Simulation summary

According to HSE06 on r2SCAN geometries, an O atom (bonded to 2 In and 1 Ga; to 3 In and 1 Ga without the defect; 3.45 Å from the defect) at interstitial H (charge +1; as a hydroxyl; nearest metals Ga at 2.3 Å, Zn at 2.5 Å, In at 2.7 Å, Ga at 2.7 Å and Zn at 2.8 Å) in amorphous In-Ga-Zn oxide (In:Ga:Zn = 2:1:1) (remark: such values missed their lab check; a learned potential made the glass) has an electric quadrupole coupling constant C_Q of the O-17 nucleus of -2.46 MHz.

According to r2SCAN ΔSCF on r2SCAN+rVV10 geometries, an F atom (bonded to W, and to Mg of the surface; one of 4 alike) of intact adsorbed WF6 on clean MgO(100) slab (θ = 0.71 nm⁻²) (remark: not checked against measurements; a bond of the surface opens) has a F 1s CLS in the initial-state approximation, relative to F bonded to W in isolated WF$_{6}$ molecules of -1.83 eV.

According to HSE06-D3(BJ)//r2SCAN+rVV10, the reaction Si3H8(g) + H* → SiH3* + Si2H6(g) (exchange with a surface group; the molecule's Si atom gives one of its own H atoms to the leaving group, and takes the surface's) at a surface Si atom on H-covered Si$_{0.75}$Ge$_{0.25}$(001) 2×1 surface, epitaxially strained by −1.0% to match Si (surface supercell of 2.36 nm²) (remark: not checked against measurements; one random arrangement of the alloy) has an E$_{ads}$ before reaction (negative = bound) of -0.67 eV, an E(separated products) − E(separated reactants) of -0.33 eV, a ΔE$_{rxn}$ from the separated reactants to the adsorbed products, prior to desorption of -0.70 eV and a desorption energy of the gas-phase product of 0.38 eV.

At the r2SCAN + T-matrix and Boltzmann transport level, N on O's site in beta-Ga2O3 (C2/m) (threefold (two tetrahedral Ga neighbors) O site, charge +1, N relaxed off the site, no free-carrier scattering, 1e20 defects/cm³, averaged over directions) (remark: this method missed its lab check on dopants that give free carriers; the defect's scattering is probably a little low) shows a phonon thermal conductivity at 300 K with defect-induced force-constant changes but no mass difference of 16.7 W m⁻¹ K⁻¹.